Compound; Symmetry; Theory; Remark; Energy of mixing ΔE_mix (reference states: TiNb₅Ge₃ and TiTa₅Ge₃, both in space group R3) [meV/atom]
TiTa4NbGe3; R3; PET-OMat-S (machine-learned potential); doubtful: the cell and its end members may not have kept one structure; 4.388